Computed values

| Compound | Symmetry | Case | Theory | Remark | Result |
|---|---|---|---|---|---|
| tetragonal Ba2CaRuO6 | I4/m | sulfur on the oxygen site (S_O) (site 1 of 2), 16.7% S | r2SCAN | not the ground state | electronic density of states near the Fermi level (within about 0.4 eV) 0.435 states/eV per atom; near-E_F spin polarization 51.37 %; net magnetic moment of the simulation cell (spin only) 2.011 μ_B; max. atomic spin moment m_s 1.295 μ_B |
| PtAu2Cu3 | C2/m | neutral Cu vacancy (next to 6 Au, 4 Cu and 2 Pt), 36-atom cell | r2SCAN | - | electronic density of states near the Fermi level (within about 0.4 eV) 0.303 states/eV per atom |
| Mg6InAl | P4/mmm | neutral In vacancy, 32-atom cell | r2SCAN+rVV10 | - | electronic density of states near the Fermi level (within about 0.4 eV) 0.371 states/eV per atom |
| orthorhombic Mn3FeNi12 | Cmmm | - | HSE06 | - | electronic density of states near the Fermi level (within about 0.4 eV) 0.222 states/eV per atom; near-E_F spin polarization -10.60 %; max. atomic spin moment m_s 3.892 μ_B |
| orthorhombic Zr5SnGe2 | Fmmm | gallium on the tin site (Ga_Sn), 1 in 4 | HSE12s | - | electronic density of states near the Fermi level (within about 0.4 eV) 0.784 states/eV per atom |
| tetragonal Ta8Al | I4/mmm | neutral tantalum-site vacancy (V_Ta) (next to 2 Al and 12 Ta), 27-atom cell | r2SCAN+SOC | - | electronic density of states near the Fermi level (within about 0.4 eV) 1.009 states/eV per atom |
| hexagonal WTi2C2Si | P63/mmc | gallium on the silicon site (Ga_Si), 1 in 8 | PBEsol | - | electronic density of states near the Fermi level (within about 0.4 eV) 0.451 states/eV per atom |
| Co5Pd3 | I4/mmm | - | PBEsol | - | electronic density of states near the Fermi level (within about 0.4 eV) 1.118 states/eV per atom; near-E_F spin polarization -70.47 %; max. atomic spin moment m_s 1.851 μ_B |
| tetragonal Al4SbTe3 | I4/mmm | - | PBEsol | - | electronic density of states near the Fermi level (within about 0.4 eV) 0.330 states/eV per atom |
| ScPt2Ag | I4/mmm | neutral Pt vacancy, 32-atom cell | r2SCAN | - | electronic density of states near the Fermi level (within about 0.4 eV) 0.349 states/eV per atom |
| YLuCu4O8 | I-4 | - | r2SCAN | - | electronic density of states near the Fermi level (within about 0.4 eV) 0.240 states/eV per atom; near-E_F spin polarization 87.62 %; max. atomic spin moment m_s 0.322 μ_B; E_mix (ref. YCu2O4 and LuCu2O4, both I41/a) 0.244 meV/atom |
| hexagonal BaSr2Ag6 | P6/mmm | - | optB88-vdW | - | electronic density of states near the Fermi level (within about 0.4 eV) 0.395 states/eV per atom |